LaCrP2O8 [No. 147], tin on the phosphorus site, sublattice concentration 1/6 by HSE → calculated maximum gap around the Fermi energy 4.322 eV, calculated energy gap between occupied and unoccupied states 0.106 eV, total magnetic moment per cell 8 μB, largest on-site spin moment 2.359 μB
Pt6Ge3Si [No. 38] by PET-OMat-S (machine-learned potential) → lowest zone-centre optic mode frequency (negative when imaginary) 52.48 cm-1
TiSi [No. 63] by r²SCAN → volume 14.8 Å3/atom
ZrWCoSi2 [I-4m2], (100) surface, 3.7 Å film by PBEsol+DMFT → maximum PM-phase persistent d-shell moment 0.221 μB, largest instantaneous d-electron local moment 1.452 μB, quasiparticle mass enhancement 1.160
Y5Pd2Ag [No. 69], neutral vacancy on the silver sublattice, 32-atom host supercell by r²SCAN → mean outward NN displacement Δr around the defect 0.034 Å, maximum host-atom displacement Δr_max 0.314 Å
(100) AgHg2AlS4 surface [No. 121], 8.6 Å slab by GGA-PBEsol → conduction band minimum below the vacuum level 4.73 eV
Sc2Ge3S3Te3 [No. 160], manganese on the scandium site (3-fold site), sublattice concentration 1/6 by HSE12 → total magnetic moment per cell 4.445 μB, largest on-site spin moment 4.515 μB
(100) TaCo2Al5 surface [No. 139], 5.8 Å slab by GGA-PBEsol → electronic density of states near the Fermi level (within about 0.2 eV) 0.683 states/eV per atom, largest on-site spin moment 0.559 μB
(100) Ti4VBi2 surface [No. 140], 10.4 Å slab by MACE-MPA-0 (machine-learned potential) → surface energy 1.06 J/m^2
Hf4GaGeC2 [No. 187], silicon on the carbon site, sublattice concentration 1/8 by BEEF-vdW → electronic density of states near the Fermi level (within about 0.4 eV) 0.349 states/eV per atom
NbOBrI2 [C2], neutral Br vacancy, 30-atom cell by r2SCAN+D3(BJ) (remark: doubtful: differences from other cells or methods may come from unequal k-meshes, smearings or other settings) → largest on-site spin moment 0.274 μB
WTi3Mo2C6 [No. 12] by GGA-PBEsol → Debye temperature from elastic wave velocities 799.3 K